Relaxed structures from a DFT study of these cases:
- an N vacancy with added 2 F near the interface of Si2N2O on Si(001)
- an N vacancy near the interface of Si2N2O on Si(001)

They can include metastable forms and reference structures, such as a clean host or a free molecule. Learned potentials proposed many of the starting structures, and made any amorphous part.

A periodic cell (F2H8N49O25Si161, charge +2, net moment 1 μB), relaxed in r2SCAN:
245
Lattice="11.5491 0 0 0 11.5491 0 -0.0578 0.2343 28.0609" pbc="T T T"
O 7.334 7.485 0.109
N 11.357 0.216 0.18
N 3.539 3.262 0.356
Si 9.517 3.928 0.746
Si 6.559 11.472 0.705
Si 1.417 0.27 0.906
Si 5.123 3.68 0.939
Si 5.861 7.621 0.862
Si 1.363 7.697 0.89
Si 9.733 0.088 1.013
Si 10.48 7.792 0.987
Si 2.12 3.964 1.16
Si 1.912 9.745 2.024
Si 5.847 1.799 2.119
Si 9.625 5.874 2.098
Si 5.96 9.627 2.101
Si 5.581 5.701 2.19
Si 9.56 2.061 2.256
Si 9.771 9.655 2.257
Si 1.702 2.032 2.42
Si 1.931 5.936 2.365
Si 7.642 5.808 3.448
Si 3.902 9.74 3.373
Si 3.835 1.903 3.492
Si 7.655 1.983 3.598
Si 11.483 5.756 3.601
Si 7.793 9.602 3.564
Si 0.112 9.719 3.61
Si 11.387 2.026 3.747
Si 3.829 5.915 3.695
Si 3.845 3.87 4.87
Si 7.68 3.933 4.897
Si -0.002 7.748 4.915
Si 7.688 7.696 4.912
Si 3.87 7.886 4.907
Si 3.838 11.575 4.88
Si 7.712 11.566 4.905
Si 11.529 0.052 5.003
Si 11.489 3.933 5.051
Si 5.752 3.93 6.25
Si 5.766 11.595 6.246
Si 1.938 0.061 6.29
Si 1.941 3.889 6.268
Si 9.55 3.929 6.333
Si 9.614 7.742 6.288
Si 1.935 7.779 6.267
Si 5.768 7.793 6.287
Si 9.593 11.579 6.323
Si 1.931 1.99 7.639
Si 5.762 1.996 7.595
Si 9.587 1.982 7.649
Si 1.952 5.825 7.604
Si 5.738 5.842 7.629
Si 5.759 9.708 7.649
Si 9.597 5.839 7.68
Si 1.909 9.689 7.65
Si 9.586 9.666 7.679
Si -0.012 2.001 8.973
Si 3.85 2.019 8.984
Si 7.659 1.989 8.99
Si 0.023 5.806 8.967
Si 3.828 5.82 9.011
Si 7.656 5.846 9.009
Si -0.006 9.684 9.013
Si 3.835 9.71 9.02
Si 7.652 9.704 9.029
Si -0.008 0.097 10.336
Si 0.02 7.717 10.32
Si 3.833 7.753 10.338
Si 3.833 0.127 10.359
Si 7.636 0.094 10.376
Si 0.004 3.903 10.37
Si 3.819 3.905 10.403
Si 7.659 3.904 10.358
Si 7.658 7.769 10.359
Si 9.633 7.724 11.638
Si 1.91 0.185 11.715
Si 9.602 3.896 11.695
Si 5.734 7.733 11.708
Si 1.925 7.759 11.706
Si 9.6 11.611 11.654
Si 5.716 0.142 11.77
Si 1.892 3.909 11.801
Si 5.75 3.893 11.751
Si 9.669 9.659 12.946
Si 1.9 9.762 12.942
Si 9.573 1.951 13.033
Si 9.569 5.832 13.029
Si 5.688 9.691 12.984
Si 5.785 5.808 13.09
Si 1.94 5.868 13.129
Si 5.715 2.054 13.234
Si 1.867 2.021 13.259
Si 7.691 9.563 14.155
Si 3.745 9.744 14.336
Si 0.04 9.836 14.33
Si 11.486 5.962 14.374
Si 7.739 1.957 14.486
Si 11.373 1.986 14.524
Si 3.901 5.844 14.492
Si 7.698 5.754 14.47
Si 3.792 2.103 14.708
Si 7.713 11.389 15.539
Si 11.394 4.048 15.707
Si 3.789 7.843 15.699
Si 7.609 7.771 15.659
Si 11.448 7.973 15.67
Si 3.89 11.551 15.845
Si 7.913 3.864 15.917
Si 11.402 11.572 15.954
Si 3.98 4.126 16.142
F 1.316 3.818 16.387
Si 1.792 7.283 16.765
Si 5.905 10.76 16.844
Si 9.501 8.224 16.92
Si 5.7 8.29 16.968
Si 1.911 0.315 17.052
Si 5.999 3.675 17.216
Si 9.34 11.14 17.198
Si 9.793 4.388 17.369
O 9.203 1.03 18.023
N 1.685 6.168 18.088
N 9.067 9.594 18.067
Si 2.888 4.879 18.227
N 5.973 2.224 18.337
F 1.996 9.635 18.253
H 10.139 3.334 18.354
O 5.479 7.424 18.361
Si 9.741 6.57 18.464
N 6.271 4.734 18.626
Si 6.127 0.505 18.714
N 2.093 0.812 18.686
O 2.185 3.522 18.822
N 8.252 7.133 19.143
Si 5.503 6.106 19.309
Si 8.778 1.511 19.505
Si 8.29 8.84 19.493
N 4.845 11.068 19.502
Si 6.509 3.326 19.562
N 3.887 5.549 19.558
N 10.991 7.052 19.639
Si 1.962 2.223 19.732
Si 1.072 6.574 19.693
Si 3.336 0.18 19.783
Si 1.605 9.455 19.809
N 7.442 0.496 19.892
N 8.127 3.049 20
H 7.945 6.656 19.987
O 6.824 9.368 19.976
O 0.024 9.658 19.975
N 2.047 7.921 20.343
O 10.068 1.24 20.457
N 3.388 1.66 20.576
Si 10.808 8.401 20.725
Si 5.488 9.967 20.719
N 2.498 10.567 20.704
N 1.373 5.328 20.757
O 6.133 6.438 20.813
O 5.626 3.267 20.933
N 0.788 2.557 20.994
N 9.211 8.823 20.956
Si 3.086 5.441 21.062
N 4.692 8.594 21.435
Si 4.229 2.726 21.531
Si 7.425 0.356 21.598
Si 10.803 2.129 21.606
Si 8.358 3.296 21.708
O 9.972 3.536 21.799
N 3.101 3.915 21.779
Si 1.348 3.979 21.802
Si 3.051 8.097 21.797
N 5.913 11.179 21.933
Si 5.86 7.434 22.105
H 7.631 4.466 22.177
O 11.488 8.195 22.187
N 3.142 6.515 22.394
Si 2.337 10.713 22.385
N 8.611 10.992 22.378
N 7.939 1.793 22.517
Si 8.641 9.301 22.495
N 7.136 8.455 22.74
O 1.004 11.468 22.817
N 2.486 9.159 23.006
N 4.882 2.091 23.119
O 3.511 11.559 23.059
Si 5.064 0.252 23.225
N 10.678 1.457 23.22
H 5.802 2.528 23.272
Si 9.068 0.743 23.429
N 0.784 4.311 23.389
N 5.386 6.367 23.465
H 6.836 8.623 23.703
Si 11.054 8.07 23.754
Si 0.737 1.122 23.889
N 2.086 2.21 23.941
Si 3.774 5.963 23.935
O 7.925 6.072 23.879
N 10.481 6.501 23.945
N 9.706 9.145 23.915
Si 3.7 2.599 24.362
N 3.457 4.32 24.449
Si 11.253 5.086 24.358
Si 6.511 5.968 24.634
Si 2.121 9.3 24.678
Si 1.8 3.824 24.762
Si 9.174 5.944 24.849
H 6.544 11.028 24.755
N 5.633 11.484 24.758
N 0.81 8.15 24.878
H 1.616 10.621 24.882
N 8.5 11.585 24.947
N 9.844 4.352 25.017
O 6.543 4.465 25.24
N 3.205 6.828 25.318
Si 9.207 10.046 25.303
O 0.558 0.714 25.444
N 0.815 5.352 25.734
Si 1.524 6.906 25.831
O 6.42 7.128 25.777
O 3.34 9.33 25.799
N 4.118 1.981 25.917
Si 5.476 0.982 26.105
O 8.065 9.2 26.108
N 6.887 1.987 26.198
O 8.897 6.69 26.261
O 10.42 10.498 26.285
Si 8.283 1.009 26.433
N 9.817 1.754 26.351
N 1.653 3.152 26.379
Si 9.766 3.451 26.464
Si 10.996 0.481 26.566
Si 6.893 3.655 26.633
Si 7.681 7.716 26.62
Si 3.525 7.939 26.635
Si 2.958 2.353 27.171
Si 0.837 4.35 27.292
N 8.386 3.912 27.388
N 1.979 7.542 27.371
O 5.483 11.65 27.464
O 5.78 4.261 27.588
H 10.015 8.174 27.637
N 10.798 4.038 27.688
O 4.691 8.005 27.715
O 2.456 0.925 27.796
N 8.164 0.286 28.035

A periodic cell (F2H8N49O25Si161, charge +3), relaxed in r2SCAN:
245
Lattice="11.5491 0 0 0 11.5491 0 -0.0578 0.2343 28.0609" pbc="T T T"
O 7.333 7.486 0.109
N 11.356 0.217 0.181
N 3.537 3.263 0.358
Si 9.515 3.929 0.745
Si 6.559 11.473 0.705
Si 1.416 0.271 0.907
Si 5.123 3.682 0.938
Si 5.86 7.624 0.861
Si 1.363 7.7 0.89
Si 9.733 0.089 1.014
Si 10.48 7.793 0.986
Si 2.119 3.965 1.162
Si 1.912 9.747 2.026
Si 5.846 1.8 2.118
Si 9.624 5.875 2.096
Si 5.961 9.628 2.102
Si 5.581 5.703 2.188
Si 9.559 2.062 2.256
Si 9.771 9.656 2.257
Si 1.701 2.032 2.422
Si 1.931 5.938 2.365
Si 7.641 5.81 3.446
Si 3.903 9.742 3.374
Si 3.836 1.904 3.492
Si 7.655 1.983 3.596
Si 11.482 5.757 3.6
Si 7.793 9.603 3.564
Si 0.111 9.72 3.612
Si 11.386 2.027 3.748
Si 3.83 5.916 3.694
Si 3.846 3.871 4.87
Si 7.68 3.934 4.894
Si -0.003 7.748 4.916
Si 7.688 7.696 4.911
Si 3.871 7.886 4.906
Si 3.84 11.577 4.881
Si 7.713 11.567 4.904
Si 11.528 0.053 5.005
Si 11.488 3.934 5.051
Si 5.754 3.931 6.249
Si 5.769 11.597 6.248
Si 1.939 0.062 6.289
Si 1.942 3.89 6.266
Si 9.548 3.93 6.332
Si 9.613 7.741 6.289
Si 1.936 7.778 6.265
Si 5.769 7.793 6.287
Si 9.592 11.579 6.324
Si 1.933 1.99 7.637
Si 5.768 2 7.599
Si 9.586 1.984 7.649
Si 1.953 5.824 7.602
Si 5.74 5.842 7.629
Si 1.911 9.689 7.647
Si 5.761 9.708 7.65
Si 9.594 5.838 7.681
Si 9.586 9.666 7.679
Si -0.012 2.001 8.969
Si 3.854 2.019 8.981
Si 7.664 1.994 9.001
Si 0.022 5.804 8.963
Si 3.83 5.819 9.007
Si 7.654 5.846 9.016
Si -0.004 9.683 9.009
Si 3.836 9.709 9.017
Si 7.654 9.704 9.031
Si -0.01 0.097 10.33
Si 0.021 7.715 10.314
Si 3.838 7.751 10.334
Si 3.836 0.127 10.355
Si 7.636 0.093 10.379
Si 0.004 3.902 10.365
Si 3.823 3.904 10.4
Si 7.661 3.91 10.377
Si 7.661 7.771 10.364
Si 9.641 7.73 11.641
Si 1.91 0.187 11.705
Si 9.616 3.903 11.71
Si 5.734 7.734 11.71
Si 1.927 7.755 11.696
Si 9.603 11.613 11.652
Si 5.714 0.138 11.773
Si 1.893 3.903 11.79
Si 5.741 3.888 11.767
Si 9.67 9.665 12.949
Si 1.899 9.761 12.925
Si 9.569 1.949 13.034
Si 9.58 5.846 13.045
Si 5.691 9.688 12.99
Si 5.793 5.811 13.099
Si 1.949 5.86 13.114
Si 5.713 2.042 13.248
Si 1.867 2.019 13.251
Si 7.694 9.56 14.158
Si 3.734 9.739 14.324
Si 0.053 9.85 14.323
Si 11.514 5.953 14.387
Si 7.741 1.954 14.494
Si 11.377 1.998 14.514
Si 7.705 5.747 14.482
Si 3.896 5.813 14.49
Si 3.777 2.1 14.713
Si 7.715 11.386 15.54
Si 11.397 4.042 15.719
Si 3.796 7.83 15.685
Si 7.611 7.767 15.658
Si 11.443 7.995 15.679
Si 3.895 11.531 15.847
Si 7.919 3.856 15.926
Si 11.391 11.587 15.949
Si 3.986 4.11 16.149
F 1.321 3.797 16.393
Si 1.797 7.334 16.809
Si 5.91 10.76 16.85
Si 9.493 8.211 16.934
Si 5.704 8.278 16.973
Si 1.911 0.251 17.079
Si 6.006 3.67 17.223
Si 9.333 11.142 17.21
Si 9.795 4.378 17.381
O 9.201 1.031 18.026
N 1.695 6.183 18.069
N 9.068 9.589 18.065
Si 2.904 4.877 18.23
F 1.951 9.626 18.222
N 5.975 2.222 18.34
H 10.155 3.324 18.361
O 5.475 7.42 18.362
Si 9.736 6.557 18.475
N 6.27 4.732 18.628
Si 6.132 0.505 18.723
N 2.099 0.82 18.667
O 2.179 3.528 18.813
N 8.248 7.129 19.145
Si 5.507 6.103 19.315
Si 8.78 1.513 19.512
Si 8.288 8.837 19.5
N 4.846 11.066 19.502
Si 6.511 3.325 19.568
N 3.886 5.553 19.556
N 10.99 7.05 19.637
Si 1.958 2.234 19.735
Si 1.067 6.575 19.699
Si 3.345 0.188 19.785
Si 1.591 9.459 19.81
N 7.446 0.494 19.893
N 8.128 3.051 20.002
H 7.938 6.655 19.99
O 6.821 9.369 19.965
O 0.012 9.654 19.963
N 2.05 7.926 20.325
O 10.073 1.239 20.454
N 3.391 1.671 20.561
N 1.375 5.327 20.748
Si 10.802 8.398 20.73
Si 5.494 9.967 20.725
N 2.482 10.58 20.686
O 6.135 6.438 20.814
O 5.624 3.27 20.934
N 0.786 2.559 20.99
N 9.206 8.819 20.959
Si 3.087 5.441 21.064
N 4.693 8.593 21.428
Si 4.229 2.727 21.537
Si 7.43 0.356 21.603
Si 10.802 2.128 21.61
Si 8.361 3.299 21.714
O 9.975 3.538 21.794
N 3.098 3.914 21.773
Si 1.346 3.979 21.807
Si 3.054 8.098 21.794
N 5.917 11.179 21.932
Si 5.86 7.433 22.111
H 7.631 4.468 22.179
O 11.49 8.196 22.183
N 3.141 6.517 22.389
Si 2.329 10.718 22.377
N 8.618 10.993 22.375
N 7.942 1.793 22.516
Si 8.641 9.303 22.503
N 7.132 8.461 22.74
O 1 11.475 22.809
N 2.484 9.164 22.993
O 3.512 11.568 23.023
N 4.881 2.092 23.121
Si 5.062 0.253 23.224
N 10.678 1.46 23.222
H 5.8 2.53 23.278
Si 9.069 0.743 23.435
N 0.782 4.315 23.387
N 5.384 6.368 23.464
H 6.838 8.62 23.706
Si 11.054 8.07 23.755
Si 0.737 1.123 23.892
N 2.084 2.213 23.938
Si 3.772 5.965 23.937
O 7.922 6.075 23.876
N 10.479 6.503 23.942
N 9.707 9.146 23.915
Si 3.697 2.601 24.367
N 3.455 4.322 24.443
Si 11.251 5.088 24.358
Si 6.51 5.968 24.635
Si 2.124 9.302 24.672
Si 1.798 3.83 24.765
Si 9.172 5.946 24.848
H 6.505 10.984 24.77
N 5.618 11.482 24.758
N 0.813 8.153 24.872
H 1.626 10.628 24.865
N 8.498 11.584 24.946
N 9.842 4.353 25.014
O 6.541 4.464 25.236
N 3.205 6.831 25.315
Si 9.206 10.047 25.306
O 0.559 0.71 25.444
N 0.817 5.352 25.73
Si 1.524 6.908 25.831
O 6.417 7.128 25.776
O 3.342 9.332 25.79
N 4.116 1.983 25.918
Si 5.474 0.982 26.107
O 8.06 9.2 26.102
N 6.885 1.986 26.194
N 9.816 1.754 26.346
O 8.895 6.691 26.259
O 10.42 10.498 26.285
Si 8.282 1.01 26.433
N 1.653 3.153 26.379
Si 9.764 3.452 26.462
Si 10.995 0.481 26.567
Si 6.891 3.655 26.632
Si 7.679 7.717 26.62
Si 3.525 7.944 26.635
Si 2.957 2.354 27.174
Si 0.835 4.351 27.294
N 8.384 3.911 27.386
N 1.978 7.547 27.368
O 5.484 11.648 27.463
O 5.776 4.26 27.585
H 10.014 8.175 27.636
N 10.796 4.039 27.685
O 4.69 8.011 27.713
O 2.454 0.925 27.797
N 8.164 0.288 28.034

A periodic cell (F2H8N49O25Si161, charge +1, net moment 2 μB), relaxed in r2SCAN:
245
Lattice="11.5491 0 0 0 11.5491 0 -0.0578 0.2343 28.0609" pbc="T T T"
O 7.336 7.485 0.111
N 11.358 0.214 0.179
N 3.54 3.262 0.355
Si 9.519 3.926 0.75
Si 6.559 11.472 0.705
Si 1.418 0.27 0.905
Si 5.124 3.678 0.942
Si 5.862 7.62 0.863
Si 1.364 7.696 0.891
Si 9.735 0.086 1.013
Si 10.482 7.79 0.989
Si 2.122 3.964 1.16
Si 1.913 9.745 2.023
Si 5.848 1.798 2.121
Si 9.626 5.872 2.1
Si 5.96 9.627 2.101
Si 5.582 5.7 2.192
Si 9.56 2.059 2.258
Si 9.772 9.654 2.257
Si 1.702 2.032 2.419
Si 1.932 5.934 2.366
Si 3.901 9.74 3.373
Si 3.834 1.903 3.493
Si 7.642 5.808 3.451
Si 7.656 1.982 3.6
Si 11.484 5.755 3.603
Si 7.793 9.603 3.564
Si 0.113 9.72 3.61
Si 11.389 2.025 3.749
Si 3.829 5.915 3.696
Si 3.843 3.87 4.872
Si 7.679 3.932 4.9
Si -0.001 7.749 4.916
Si 7.687 7.697 4.914
Si 3.869 7.887 4.907
Si 3.836 11.575 4.88
Si 7.711 11.566 4.907
Si 11.53 0.051 5.005
Si 11.489 3.932 5.053
Si 5.763 11.594 6.246
Si 1.937 0.06 6.293
Si 1.94 3.889 6.272
Si 5.75 3.93 6.251
Si 9.55 3.929 6.336
Si 9.616 7.743 6.288
Si 1.935 7.78 6.27
Si 5.765 7.794 6.288
Si 9.595 11.578 6.324
Si 1.93 1.989 7.643
Si 5.759 1.994 7.596
Si 1.951 5.826 7.607
Si 5.734 5.844 7.629
Si 9.588 1.981 7.651
Si 9.598 5.841 7.679
Si 1.908 9.689 7.655
Si 5.755 9.709 7.652
Si 9.587 9.666 7.681
Si -0.012 2.001 8.979
Si 3.849 2.019 8.99
Si 7.657 1.986 8.987
Si 0.022 5.807 8.971
Si 3.826 5.821 9.015
Si 7.654 5.851 9.002
Si -0.007 9.684 9.018
Si 3.833 9.71 9.026
Si 7.651 9.705 9.027
Si -0.008 0.097 10.345
Si 7.656 3.907 10.342
Si 0.018 7.719 10.326
Si 3.83 7.753 10.345
Si 3.831 0.127 10.367
Si 7.635 0.092 10.376
Si 0.005 3.904 10.374
Si 3.815 3.906 10.408
Si 7.652 7.772 10.356
Si 9.624 7.725 11.635
Si 1.909 0.186 11.728
Si 5.758 3.899 11.739
Si 9.591 3.896 11.682
Si 5.732 7.736 11.714
Si 1.923 7.758 11.714
Si 9.597 11.611 11.659
Si 5.718 0.143 11.773
Si 1.89 3.911 11.812
Si 9.668 9.656 12.949
Si 9.576 1.961 13.027
Si 9.561 5.826 13.017
Si 5.68 9.694 12.995
Si 1.898 9.76 12.955
Si 5.774 5.804 13.09
Si 1.932 5.87 13.142
Si 5.714 2.066 13.221
Si 1.865 2.024 13.274
Si 7.689 9.565 14.158
Si 0.033 9.836 14.339
Si 11.465 5.971 14.373
Si 3.742 9.756 14.357
Si 7.738 1.96 14.474
Si 11.361 1.974 14.536
Si 7.692 5.757 14.462
Si 3.896 5.861 14.505
Si 3.807 2.101 14.707
Si 7.716 11.397 15.538
Si 11.386 4.052 15.698
Si 7.607 7.77 15.661
Si 3.783 7.852 15.718
Si 11.447 7.965 15.67
Si 7.907 3.866 15.909
Si 3.875 11.573 15.854
Si 11.424 11.567 15.957
Si 3.97 4.124 16.139
F 1.303 3.862 16.391
Si 1.786 7.15 16.685
Si 5.897 10.771 16.826
Si 9.504 8.229 16.913
Si 1.911 0.591 16.997
Si 5.697 8.294 16.965
Si 5.991 3.677 17.209
Si 9.357 11.148 17.184
Si 9.787 4.395 17.36
O 9.206 1.034 18.022
N 1.674 6.137 18.102
N 9.067 9.602 18.061
Si 2.879 4.864 18.231
N 5.97 2.226 18.335
H 10.126 3.342 18.35
F 2.033 9.617 18.26
O 5.486 7.429 18.366
Si 9.741 6.576 18.459
N 6.27 4.735 18.624
Si 6.123 0.502 18.703
N 2.073 0.8 18.721
O 2.196 3.508 18.847
N 8.254 7.14 19.145
Si 5.5 6.106 19.305
Si 8.775 1.511 19.5
Si 8.294 8.848 19.484
N 4.842 11.068 19.497
Si 6.505 3.326 19.557
N 3.888 5.544 19.561
N 10.993 7.05 19.64
Si 1.964 2.205 19.748
Si 1.075 6.569 19.688
Si 3.322 0.167 19.778
Si 1.623 9.448 19.79
N 7.439 0.497 19.889
N 8.124 3.049 20.002
H 7.95 6.666 19.991
O 6.828 9.37 19.984
O 0.041 9.658 19.973
N 2.046 7.913 20.349
O 10.06 1.242 20.463
N 3.383 1.636 20.606
Si 10.819 8.405 20.716
Si 5.483 9.968 20.709
N 2.52 10.54 20.717
N 1.37 5.329 20.768
O 6.133 6.433 20.814
O 5.625 3.262 20.932
N 9.221 8.834 20.95
N 0.787 2.555 21.01
Si 3.085 5.439 21.062
N 4.694 8.593 21.437
Si 4.227 2.72 21.528
Si 7.42 0.355 21.593
Si 10.8 2.13 21.607
Si 8.353 3.294 21.706
O 9.966 3.535 21.81
N 3.103 3.912 21.785
Si 1.349 3.979 21.803
Si 3.048 8.095 21.793
N 5.908 11.177 21.932
Si 5.861 7.434 22.1
H 7.625 4.46 22.181
O 11.487 8.195 22.187
N 3.145 6.513 22.396
Si 2.344 10.704 22.387
N 8.603 10.991 22.38
N 7.934 1.791 22.52
Si 8.644 9.3 22.486
N 7.143 8.448 22.738
O 1.01 11.463 22.819
N 2.488 9.151 23.015
N 4.884 2.088 23.121
O 3.511 11.545 23.087
Si 5.063 0.248 23.225
N 10.677 1.451 23.222
H 5.805 2.521 23.271
Si 9.064 0.742 23.425
N 0.787 4.31 23.397
N 5.389 6.367 23.468
H 6.845 8.619 23.699
Si 11.056 8.069 23.751
Si 0.738 1.117 23.885
N 2.088 2.206 23.947
Si 3.774 5.962 23.932
O 7.928 6.07 23.884
N 10.484 6.5 23.95
N 9.706 9.145 23.914
Si 3.703 2.597 24.359
Si 11.257 5.085 24.362
N 3.46 4.318 24.455
Si 6.512 5.968 24.634
Si 2.12 9.297 24.68
H 6.568 11.054 24.746
Si 1.803 3.818 24.761
N 5.645 11.487 24.756
Si 9.178 5.943 24.852
N 0.807 8.149 24.883
H 1.61 10.615 24.89
N 8.501 11.584 24.949
N 9.846 4.351 25.023
O 6.545 4.466 25.244
N 3.205 6.825 25.32
Si 9.208 10.044 25.299
O 0.558 0.714 25.443
N 0.812 5.354 25.743
Si 1.523 6.906 25.833
O 6.423 7.125 25.781
O 3.338 9.329 25.805
N 4.12 1.98 25.917
Si 5.479 0.981 26.103
O 8.068 9.199 26.11
N 6.89 1.987 26.202
O 8.9 6.688 26.265
O 10.42 10.498 26.285
Si 8.285 1.008 26.433
N 9.817 1.754 26.354
N 1.653 3.15 26.382
Si 9.768 3.451 26.467
Si 10.996 0.48 26.564
Si 6.895 3.655 26.635
Si 7.684 7.716 26.621
Si 3.525 7.936 26.636
Si 2.96 2.353 27.169
Si 0.838 4.351 27.293
N 8.388 3.911 27.391
N 1.98 7.54 27.374
O 5.484 11.65 27.464
O 5.783 4.26 27.592
H 10.017 8.173 27.639
N 10.8 4.034 27.693
O 4.691 8.002 27.716
O 2.458 0.924 27.797
N 8.165 0.285 28.035

A periodic cell (F2H8N49O25Si161, net moment 1 μB), relaxed in r2SCAN:
245
Lattice="11.5491 0 0 0 11.5491 0 -0.0578 0.2343 28.0609" pbc="T T T"
O 7.334 7.489 0.109
N 11.36 0.215 0.176
N 3.541 3.265 0.351
Si 6.56 11.475 0.706
Si 9.52 3.928 0.752
Si 1.42 0.272 0.905
Si 5.124 3.681 0.942
Si 5.86 7.624 0.861
Si 1.365 7.7 0.89
Si 9.736 0.089 1.012
Si 10.483 7.793 0.988
Si 2.123 3.968 1.158
Si 1.915 9.748 2.023
Si 5.849 1.802 2.122
Si 9.628 5.875 2.1
Si 5.96 9.63 2.101
Si 5.582 5.704 2.191
Si 9.563 2.061 2.259
Si 9.774 9.657 2.258
Si 1.704 2.036 2.418
Si 1.933 5.939 2.365
Si 3.902 9.745 3.375
Si 3.836 1.91 3.495
Si 7.643 5.813 3.451
Si 7.658 1.987 3.6
Si 11.486 5.761 3.604
Si 7.794 9.607 3.564
Si 0.115 9.724 3.61
Si 11.392 2.03 3.749
Si 3.83 5.922 3.696
Si 3.845 3.878 4.874
Si 7.682 3.938 4.901
Si 7.69 7.702 4.915
Si 0.002 7.755 4.918
Si 3.871 7.892 4.911
Si 3.839 11.581 4.883
Si 7.713 11.571 4.907
Si 11.533 0.056 5.006
Si 11.492 3.938 5.053
Si 5.767 0.051 6.247
Si 1.94 0.067 6.297
Si 1.942 3.897 6.275
Si 5.753 3.938 6.253
Si 9.554 3.937 6.337
Si 1.937 7.786 6.273
Si 5.769 7.8 6.291
Si 9.618 7.751 6.29
Si 9.597 11.585 6.324
Si 1.932 1.997 7.647
Si 5.762 2.001 7.595
Si 9.592 1.987 7.65
Si 1.953 5.833 7.612
Si 5.739 5.851 7.634
Si 9.603 5.849 7.682
Si 1.912 9.696 7.659
Si 5.763 9.715 7.654
Si 9.589 9.675 7.682
Si -0.011 2.01 8.984
Si 3.854 2.027 8.991
Si 7.661 1.998 8.984
Si 0.025 5.817 8.979
Si 3.83 5.83 9.019
Si 7.661 5.859 9.008
Si -0.007 9.693 9.021
Si 3.84 9.717 9.027
Si 7.658 9.71 9.034
Si -0.006 0.105 10.349
Si 7.665 3.915 10.348
Si 0.022 7.73 10.332
Si 3.839 7.764 10.347
Si 3.832 0.134 10.369
Si 7.637 0.105 10.372
Si 0.005 3.912 10.381
Si 3.821 3.912 10.409
Si 7.67 7.776 10.369
Si 1.911 0.19 11.733
Si 5.764 3.914 11.74
Si 9.594 3.916 11.694
Si 5.743 7.741 11.712
Si 9.638 7.718 11.657
Si 1.93 7.769 11.711
Si 9.595 11.62 11.658
Si 5.723 0.154 11.77
Si 1.896 3.926 11.808
Si 9.672 9.666 12.948
Si 9.574 1.971 13.026
Si 5.683 9.703 12.985
Si 1.905 9.767 12.966
Si 5.781 5.816 13.097
Si 9.623 5.827 13.06
Si 1.952 5.884 13.137
Si 5.71 2.078 13.219
Si 1.864 2.036 13.272
Si 7.689 9.57 14.153
Si 0.027 9.852 14.34
Si 3.761 9.752 14.363
Si 7.733 1.971 14.472
Si 11.357 1.989 14.534
Si 7.71 5.771 14.452
Si 3.897 5.897 14.518
Si 0.006 5.995 14.457
Si 3.801 2.115 14.711
Si 7.715 11.404 15.533
Si 11.406 4.048 15.726
Si 7.595 7.778 15.662
Si 3.743 7.873 15.748
Si 11.457 8.017 15.707
Si 3.879 11.58 15.85
Si 7.89 3.882 15.903
Si 11.428 11.579 15.955
Si 3.948 4.149 16.134
F 1.241 3.702 16.52
Si 1.74 6.882 16.528
Si 5.898 10.766 16.82
Si 5.678 8.3 16.949
Si 9.495 8.255 16.901
Si 1.917 0.587 16.989
Si 5.97 3.679 17.198
Si 9.357 11.154 17.177
Si 9.766 4.412 17.344
O 9.201 1.042 18.019
N 1.655 6.095 18.107
N 9.056 9.619 18.067
Si 2.877 4.856 18.239
F 2.037 9.599 18.249
N 5.963 2.225 18.334
H 10.097 3.369 18.35
Si 9.735 6.593 18.439
O 5.49 7.435 18.363
N 6.258 4.734 18.621
Si 6.121 0.501 18.692
N 2.073 0.791 18.723
O 2.241 3.494 18.888
N 8.252 7.149 19.143
Si 5.495 6.112 19.297
Si 8.768 1.514 19.494
Si 6.495 3.327 19.549
Si 8.291 8.855 19.479
N 4.843 11.065 19.495
N 3.886 5.553 19.569
N 10.988 7.046 19.634
Si 1.069 6.556 19.67
Si 1.965 2.187 19.758
Si 1.626 9.431 19.773
Si 3.32 11.704 19.775
N 7.434 0.498 19.888
N 8.114 3.05 20.003
H 7.953 6.67 19.987
O 6.829 9.37 20.001
O 0.047 9.653 19.971
N 2.043 7.9 20.345
O 10.05 1.243 20.465
N 3.372 1.611 20.631
Si 10.82 8.399 20.707
Si 5.478 9.967 20.706
N 2.523 10.521 20.71
N 1.363 5.329 20.776
O 6.133 6.434 20.812
O 5.617 3.254 20.929
N 9.224 8.836 20.947
N 0.781 2.549 21.014
Si 3.079 5.437 21.062
N 4.69 8.592 21.44
Si 4.219 2.713 21.525
Si 7.414 0.353 21.588
Si 10.792 2.13 21.606
Si 8.344 3.291 21.704
O 9.958 3.533 21.815
N 3.1 3.909 21.788
Si 1.345 3.977 21.799
Si 3.042 8.09 21.785
N 5.904 11.175 21.933
Si 5.86 7.434 22.093
H 7.615 4.455 22.185
O 11.483 8.19 22.184
N 3.141 6.511 22.399
Si 2.343 10.698 22.376
N 8.596 10.989 22.381
N 7.928 1.789 22.521
Si 8.643 9.297 22.479
N 7.144 8.442 22.738
O 1.012 11.462 22.81
N 2.48 9.146 23.01
N 4.88 2.083 23.12
O 3.507 11.529 23.098
Si 5.059 0.244 23.223
N 10.673 1.446 23.221
H 5.804 2.513 23.266
Si 9.059 0.74 23.421
N 0.784 4.303 23.399
N 5.388 6.365 23.467
Si 11.055 8.067 23.745
H 6.849 8.611 23.701
Si 0.737 1.114 23.878
N 2.089 2.201 23.949
Si 3.773 5.961 23.929
O 7.928 6.068 23.886
N 9.706 9.143 23.911
N 10.483 6.497 23.951
Si 3.704 2.595 24.356
Si 11.257 5.083 24.363
N 3.458 4.316 24.457
Si 6.51 5.966 24.632
Si 2.117 9.294 24.672
H 6.571 11.061 24.742
Si 1.803 3.811 24.758
N 5.645 11.488 24.756
Si 9.178 5.942 24.853
N 0.805 8.145 24.881
H 1.601 10.609 24.889
N 8.501 11.583 24.95
N 9.846 4.35 25.025
O 6.545 4.465 25.245
N 3.205 6.822 25.321
Si 9.208 10.043 25.295
O 0.556 0.711 25.438
N 0.809 5.355 25.746
Si 1.523 6.905 25.832
O 6.423 7.123 25.78
O 3.337 9.329 25.798
N 4.121 1.98 25.917
Si 5.48 0.982 26.101
O 8.069 9.198 26.108
N 6.891 1.987 26.202
O 8.9 6.687 26.266
O 10.418 10.497 26.284
Si 8.285 1.006 26.432
N 9.818 1.753 26.355
N 1.651 3.149 26.381
Si 9.769 3.45 26.469
Si 10.997 0.478 26.562
Si 6.897 3.655 26.636
Si 7.683 7.715 26.619
Si 3.524 7.938 26.632
Si 2.961 2.355 27.167
Si 0.838 4.352 27.292
N 8.389 3.911 27.393
N 1.98 7.543 27.372
O 5.486 11.653 27.464
O 5.785 4.262 27.592
H 10.016 8.178 27.639
N 10.801 4.034 27.694
O 4.691 8.006 27.712
O 2.46 0.926 27.796
N 8.166 0.285 28.035
